Pt2MgSc3 [Fd-3m] by DFT-r2SCAN (remark: with spin-orbit coupling) → energy above the convex hull of competing phases 56 meV atom⁻¹
PdWTi2 [Fm-3m] by DFT-r2SCAN (remark: with spin-orbit coupling) → energy above the convex hull of competing phases 84 meV atom⁻¹